Computed values

HfZr3N4 in Cmmm, +1.12% shear strain between [100] and [001] by r²SCAN => average distance from each atom to its closest neighbor 2.255 angstrom, minimum first-shell distance around Zr 2.272 angstrom, maximum distance from Zr to its first-shell neighbors 2.341 angstrom
InGa2ScN4 in P-42m, +2% uniaxial strain along [100], other dimensions held by PBEsol => average distance from each atom to its closest neighbor 2.020 angstrom, minimum first-shell distance around N 1.986 angstrom, maximum distance from N to its first-shell neighbors 2.154 angstrom
Zn2HfGeO6 in R3, at the lattice parameters of Zn2HfSnO6 by PBEsol => average distance from each atom to its closest neighbor 1.983 angstrom, ⟨dNN⟩ (Ge site, 6-fold coordination) 1.956 angstrom
YAl3N4 in Pm-3m, at the lattice parameters of ScAl3N4 by PBEsol => average distance from each atom to its closest neighbor 2.094 angstrom, ⟨dNN⟩ (Y site, 6-fold coordination) 2.094 angstrom